Computed values

We ran r2SCAN on SnGeSi5C5 (space group No. 8) (biaxial ε∥ = -1%, (001) plane) and found that its d_max from Si to its first coordination shell is 1.944 angstrom and its (001) out-of-plane strain is 0.464 %. We ran r2SCAN on silicon dioxide (space group No. 9) (uniaxial strain ∥ [010]: -2.4%) and found that its d_max from Si to its first coordination shell is 1.617 angstrom and its mean strain normal to the load axis is -0.261 %. When Mo3WSi8 (space group Immm) is calculated with r2SCAN, the d_max from Si to its first coordination shell is 2.633 angstrom. We ran PBEsol on TaTiSiGe (space group No. 47) (biaxial ε∥ = -3%, (001) plane) and found that its d_max from Si to its first coordination shell is 2.992 angstrom and its (001) out-of-plane strain is 3.237 %. When FeB-type TiSi (space group Pnma) (-1% uniaxial strain along [010]) is calculated with LDA, the d_max from Si to its first coordination shell is 2.735 angstrom and the mean strain normal to the load axis is 0.304 %. We ran PBE on SnSi2O6 (space group C2) (-1.2% biaxial strain in the (010) plane) and found that its d_max from Si to its first coordination shell is 1.652 angstrom and its (010) out-of-plane strain is 0.376 %. We ran PBEsol on NiPdTi2Si4 (space group No. 6) (4.5 GPa) and found that its d_max from Si to its first coordination shell is 2.862 angstrom and its change in cell volume is -2.768 %. When SnSiO4 (space group No. 65) (uniaxial strain ∥ [100]: -1.6%) is calculated with PBEsol, the d_max from Si to its first coordination shell is 1.877 angstrom and the mean strain normal to the load axis is 0.367 %. We ran PBE on NiCoGeSi (space group No. 26) (biaxial ε∥ = -1.5%, (100) plane) and found that its d_max from Si to its first coordination shell is 2.751 angstrom and its (100) out-of-plane strain is 2.626 %. We ran PBE on Pd2Pt2GeSi3 (space group No. 6) (biaxial ε∥ = +1%, (001) plane) and found that its d_max from Si to its first coordination shell is 2.944 angstrom and its (001) out-of-plane strain is -1.058 %. When Ge3Si3N8 (space group C2) (-1% biaxial strain in the (100) plane) is calculated with PBEsol, the d_max from Si to its first coordination shell is 1.758 angstrom and the (100) out-of-plane strain is 1.161 %. We ran LDA on GeSi3O8 (space group No. 5) (biaxial ε∥ = -1%, (100) plane) and found that its d_max from Si to its first coordination shell is 1.620 angstrom and its (100) out-of-plane strain is 0.100 %.